Calculated properties

Calculations on a neutral Al vacancy in Co3AlSi5 (P-1) (36-atom cell) with PBEsol yield an electronic density of states near the Fermi level (within about 0.4 eV) of 0.510 states/eV per atom. Calculations on a neutral Zn_Rh center in ZnRh3La2 (R-3m, No. 166) (supercell of 24 atoms) with optPBE-vdW yield an electronic density of states near the Fermi level (within about 0.4 eV) of 0.502 states/eV per atom. With vdW-DF-C09, we obtain for a Rh_Co center in AlCoLa (Pbcm, No. 57) (site fraction 1/8) an electronic density of states near the Fermi level (within about 0.4 eV) of 0.775 states/eV per atom. With LAK, we obtain for a Li_Al center in hcp aluminium (P63/mmc, No. 194) (2.78% Li-doped) (remark: doubtful) an electronic density of states near the Fermi level (within about 0.4 eV) of 0.345 states/eV per atom. Calculations on a neutral N vacancy (site 1 of 3) in Ta4WC2N3 (P3m1) (40-atom cell) with PBEsol yield an electronic density of states near the Fermi level (within about 0.4 eV) of 0.291 states/eV per atom. Calculations on a Pt_Cu center in In2Cu4TiMg (P4/mmm, No. 123) (site fraction 1/16) with r2SCAN yield an electronic density of states near the Fermi level (within about 0.4 eV) of 0.338 states/eV per atom. With r²SCAN+SOC, we obtain for Nb2CN (Cmc21, No. 36) an electronic density of states near the Fermi level (within about 0.4 eV) of 0.508 states/eV per atom. With optB86b-vdW, we obtain for Ti5Se4 (I4/m, No. 87) an electronic density of states near the Fermi level (within about 0.4 eV) of 0.795 states/eV per atom.